{"formula": "isolated Cl⁰–Hg⁰ atom pair", "case": "lowest-energy state found, zero impact parameter, as a function of c.m. collision energy", "xc": "scalar-relativistic r²SCAN", "remark": "not checked against measurements", "minimum approach distance at an energy of 1 eV [Å]": 1.907, "minimum approach distance at an energy of 3 eV [Å]": 1.798, "minimum approach distance at an energy of 10 eV [Å]": 1.603, "minimum approach distance at an energy of 30 eV [Å]": 1.372, "minimum approach distance at an energy of 100 eV [Å]": 1.091, "minimum approach distance at an energy of 300 eV [Å]": 0.852}
{"formula": "bare TiN(100) slab", "case": "(2,4-dimethylpentadienyl)(ethylcyclopentadienyl)ruthenium adsorbed on a full inhibitor layer of trimethoxy(propyl)silane (bound by Si(nPr)(OMe)3 → SiC5H13O2* + CH3O*; 1.7 per nm²), less one molecule per cell,, 1.78 nm² supercell, gas pressure 10 Pa", "xc": "transition-state theory on r²SCAN+rVV10", "remark": "not checked against measurements; its electronic state is in doubt; with estimated vibrations", "lg θeq for molecular adsorption at 250 °C, with no reactions considered": -5.5}
{"formula": "TiSi2", "sg": "Fddd, orthorhombic", "case": "Mn incorporated on the Si sublattice", "xc": "PBEsol on r²SCAN geometries", "remark": "not checked against measurements", "solution energy of Mn relative to bulk Mn and bulk Si [eV]": 1.84}
{"formula": "bare Si(100) in the p(2×2) buckled-dimer reconstruction", "case": "surface Si atom (bonded to 3 Si, and to Cl of the adsorbate; 0.4 Å below the adsorbate-free surface's top heavy atom; one of 4 alike) beside reacted GeCl4 (split into Cl2Ge (on Si) and 2 × Cl (on Si)), areal coverage of 0.85 per square nanometer", "xc": "HSE06 ΔSCF on r²SCAN+rVV10 geometries", "remark": "its lab check passed, but had no case like this; other products may be lower", "Si 2p3/2 BE (vs. E_vac of the adsorbate-free surface, one-point calibration to experiment) [eV]": 105.13, "ΔBE(Si 2p3/2) vs. the substrate peak [eV]": 0.84}
{"formula": "gas-phase reaction SiH3Me + NH3 → SiH3(NH2) + CH4", "xc": "PBE0-D3(BJ)", "remark": "not checked against measurements; the barrier from the reactants' complex may be much higher", "HTS − ΣH(separated reactants) at 298 K, one step [kJ/mol]": 192.3, "entropy of activation at 298 K and 1 bar (elementary step, from separated reactants) [J/(mol K)]": -134}
{"formula": "aqueous Si–Si hydrolysis of the silicon model cluster SiH2(OH)–Si(OH)3", "case": "associative route in pure H₂O, 3 explicit waters in addition to the reactants", "xc": "ωB97M-V/SMD//B3LYP-D4", "remark": "this method missed its lab check", "Eel(product complex) − Eel(separated reactants) [kJ/mol]": -172.3}
{"formula": "fluorine-on-oxygen substitutional defect in InGaZnO4 (amorphous, low density, 4.75 g/cm³)", "case": "O site originally coordinated by Ga (1.83 Å), Zn (2.00 Å) and In (2.06 Å)", "xc": "r2SCAN", "remark": "a learned potential made the glass; not checked against measurements; one site in one model; in a larger cell the conduction band may take its electrons; includes a lasting rearrangement of the glass", "transition level (+1/-1) below Ec [eV]": -0.33}
{"formula": "Mg-substituted polar orthorhombic ZrO2 with Mg on 9.38% of cation sites and 4.69% of the O sites vacant to compensate it", "case": "σ = 0, single SQS configuration, Zr29Mg3O61", "xc": "r²SCAN+rVV10", "remark": "a more distorted form of the stress-free polar phase is lower", "Bader charge of Mg (average) [e]": 1.76, "Bader charge of Zr (average) [e]": 2.68, "Bader charge of O (average) [e]": -1.36}
{"formula": "amorphous In2O3", "case": "O atom (bonded to 4 In; 3.12 Å from the defect) at an O vacancy (charge 0; the missing O was bonded to 4 In; nearest metals In at 2.0 Å, In at 2.0 Å, In at 2.4 Å, In at 2.7 Å and In at 4.0 Å)", "xc": "HSE06 on r²SCAN geometries", "remark": "such values missed their lab check; a learned potential made the glass; it may ionize in a larger cell", "electric quadrupole coupling constant C_Q of the O-17 nucleus [MHz]": -1.64}
{"formula": "Mo(CO)2 on O-precovered Mo(110) (11.4 O/nm²)", "case": "in-plane cell area 1.75 nm²", "xc": "r²SCAN+rVV10//rev-vdW-DF2", "remark": "the same calculation in rev-vdW-DF2 missed its lab check on clean surfaces; the layer has a lower arrangement that the search missed; the clean surface's cell may differ in width", "ΔΔE_ads vs. clean surface (positive = weaker binding) [eV]": 2.04}
{"formula": "the gas-phase dissociative ionization e⁻ + IrMe3 → IrMe2⁺ + CH3 + 2 e⁻", "xc": "B2GP-PLYP-D3(BJ)//ωB97X-D3(BJ)", "remark": "not checked against measurements; includes a large, rough spin-orbit shift", "thermochemical threshold at 0 K [eV]": 10.62}
{"formula": "one Ga atom on free-standing nanoporous graphene with a pore made by removing one carbon hexagon, its 6 rim atoms replaced by O", "xc": "RPBE on r²SCAN+rVV10 geometries", "remark": "the same calculation in r2SCAN+rVV10 missed its lab check", "depth of the deepest binding site below the free-atom energy (positive if bound) [eV]": 0.52, "most favorable site energy, adatom on the perfect sheet as reference [eV]": -0.04}